Simulation summary

DFT-PBEsol predicts that an unsupported 2.38-nm-thick nanosheet with (0001) faces, made of Co in #194 (12 atomic layers thick, [11$\bar{2}$0] transport direction, T = 300 K) (remark: not checked against measurements) has a ballistic conductance per width of 34.8 G₀/nm, a ballistic conductance per cross-sectional area of 1.14 ×10¹⁵ S/m², a ratio to the bulk's ballistic conductance per area of 1.02, a ratio to the bulk's conductivity (at the same constant relaxation time) of 1.04 and a share of the ballistic conductance in the majority spin channel of 44 %.
RPBE on rescaled r²SCAN geometries predicts that a free-standing 3.1 nm thick (110) film of PtAl in P213 (54 atomic layers, both faces Al-terminated and cut 0.65 Å above the next Al/Pt layer, 300 K, current along [1-10]) (remark: not checked against measurements) has a ballistic conductance per width (Fermi level shifted by -0.2 eV) of 12.9 G₀/nm, a ballistic conductance per width (Fermi level shifted by -0.1 eV) of 11.7 G₀/nm, a ballistic conductance per width (Fermi level shifted by +0.1 eV) of 10.9 G₀/nm and a ballistic conductance per width (Fermi level shifted by +0.2 eV) of 9.65 G₀/nm.
PBEsol on rescaled r²SCAN geometries gives an unsupported 1.12-nm-thick nanosheet with (110) faces, made of W in #229 (5 atomic layers thick, top surface covered by an ordered chlorine overlayer at 7 atoms nm⁻², T = 300 K, current ∥ [1$\bar{1}$$\bar{1}$]) (remark: not checked against measurements; the adsorbed atoms are so close that they probably repel and overlap) a ballistic conductance per width (Fermi level shifted by -0.2 eV) of 13.4 G₀/nm, a ballistic conductance per width (Fermi level shifted by -0.1 eV) of 13.4 G₀/nm, a ballistic conductance per width (Fermi level shifted by +0.1 eV) of 13.1 G₀/nm and a ballistic conductance per width (Fermi level shifted by +0.2 eV) of 14.9 G₀/nm.
PBEsol + non-self-consistent spin-orbit coupling on rescaled r²SCAN geometries predicts that an unsupported 1.48-nm-thick nanosheet with (110) faces, made of OsAl in #221 (7 atomic layers thick, [001] transport direction, T = 300 K) (remark: not checked against measurements) has a ballistic conductance per width (Fermi level shifted by -0.2 eV) of 20.4 G₀/nm, a ballistic conductance per width (Fermi level shifted by -0.1 eV) of 20.6 G₀/nm, a ballistic conductance per width (Fermi level shifted by +0.1 eV) of 19.2 G₀/nm and a ballistic conductance per width (Fermi level shifted by +0.2 eV) of 16.9 G₀/nm.
DFT (r2SCAN) predicts that an unsupported 3.12-nm-thick nanosheet with (001) faces, made of WSi$_2$ in #139 (24-atomic-layer slab, both surfaces Si-terminated, unrelaxed spacing of 1.29 Å to the subsurface W layer, T = 300 K, transport along [110]) (remark: not checked against measurements) has a ballistic conductance per width of 7.92 G₀/nm, a ballistic conductance per cross-sectional area of 0.197 ×10¹⁵ S/m², a ratio to the bulk's ballistic conductance per area of 1.50 and a ratio to the bulk's conductivity (at the same constant relaxation time) of 1.26.
PBEsol on rescaled r²SCAN geometries gives an unsupported 1.83-nm-thick nanosheet with (112) faces, made of Pt$_2$Si in #139 (9 atomic layers thick, [1$\bar{1}$0] transport direction, T = 300 K) (remark: not checked against measurements) a ballistic conductance per width (Fermi level shifted by -0.2 eV) of 8.14 G₀/nm, a ballistic conductance per width (Fermi level shifted by -0.1 eV) of 8.21 G₀/nm, a ballistic conductance per width (Fermi level shifted by +0.1 eV) of 8.81 G₀/nm and a ballistic conductance per width (Fermi level shifted by +0.2 eV) of 9.48 G₀/nm.
DFT (r2SCAN) predicts that a free-standing 2.94 nm thick (11-20) film of TaN in P-6m2 (20 atomic layers, 300 K, current along [0001]) (remark: not checked against measurements; magnetic here, unlike the bulk, perhaps spuriously) has a ballistic conductance per width (Fermi level shifted by -0.2 eV) of 6.14 G₀/nm, a ballistic conductance per width (Fermi level shifted by -0.1 eV) of 6.19 G₀/nm, a ballistic conductance per width (Fermi level shifted by +0.1 eV) of 6.56 G₀/nm and a ballistic conductance per width (Fermi level shifted by +0.2 eV) of 5.76 G₀/nm.
DFT-PBEsol predicts that an unsupported 1.8-nm-thick nanosheet with (111) faces, made of Ni in #225 (9 atomic layers thick, [10$\bar{1}$] transport direction, T = 300 K) (remark: not checked against measurements) has a ballistic conductance per width (Fermi level shifted by -0.2 eV) of 37.3 G₀/nm, a ballistic conductance per width (Fermi level shifted by -0.1 eV) of 37.6 G₀/nm, a ballistic conductance per width (Fermi level shifted by +0.1 eV) of 39.0 G₀/nm and a ballistic conductance per width (Fermi level shifted by +0.2 eV) of 35.5 G₀/nm.
PBEsol + non-self-consistent spin-orbit coupling on rescaled r²SCAN geometries gives an unsupported 0.71-nm-thick nanosheet with (0001) faces, made of WC in #187 (5-atomic-layer slab, W termination on both surfaces, ordered F overlayer adsorbed on the upper one at a coverage of 6.8 atoms/nm², 300 K, current ∥ [1$\bar{1}$00]) (remark: not checked against measurements) a ballistic conductance per width (Fermi level shifted by -0.2 eV) of 5.14 G₀/nm, a ballistic conductance per width (Fermi level shifted by -0.1 eV) of 5.24 G₀/nm, a ballistic conductance per width (Fermi level shifted by +0.1 eV) of 4.98 G₀/nm and a ballistic conductance per width (Fermi level shifted by +0.2 eV) of 4.87 G₀/nm.
PBEsol on rescaled r²SCAN geometries gives a free-standing 3.94 nm thick (0001) film of Ti in P63/mmc (17 atomic layers, 300 K, current along [11-20]) (remark: not checked against measurements; functionals differ widely on its moments) a ballistic conductance per width (Fermi level shifted by -0.2 eV) of 32.9 G₀/nm, a ballistic conductance per width (Fermi level shifted by -0.1 eV) of 33.9 G₀/nm, a ballistic conductance per width (Fermi level shifted by +0.1 eV) of 42.2 G₀/nm and a ballistic conductance per width (Fermi level shifted by +0.2 eV) of 53.6 G₀/nm.
RPBE on rescaled r²SCAN geometries predicts that an unsupported 2.94-nm-thick nanosheet with (110) faces, made of MoSi$_2$ in #139 (13 atomic layers thick, top surface covered by an ordered fluorine overlayer at 5.6 atoms nm⁻², T = 300 K, current ∥ [1$\bar{1}$$\bar{1}$]) (remark: not checked against measurements) has a ballistic conductance per width of 7.63 G₀/nm, a ballistic conductance per cross-sectional area of 0.199 ×10¹⁵ S/m², a ratio to the bulk's ballistic conductance per area of 1.37, a ratio to the bulk's conductivity (at the same constant relaxation time) of 0.880 and a ratio to the clean film's ballistic conductance (along the same crystal direction) of 0.897.
PBEsol on rescaled r²SCAN geometries predicts that an unsupported 1.96-nm-thick nanosheet with (0001) faces, made of Ta$_2$N in #164 (12-atomic-layer slab, both surfaces Ta-terminated, unrelaxed spacing of 1.26 Å to the subsurface N layer, T = 300 K, transport along [11$\bar{2}$0]) (remark: not checked against measurements) has a ballistic conductance per width of 16.4 G₀/nm, a ballistic conductance per cross-sectional area of 0.652 ×10¹⁵ S/m², a ratio to the bulk's ballistic conductance per area of 0.942 and a ratio to the bulk's conductivity (at the same constant relaxation time) of 0.652.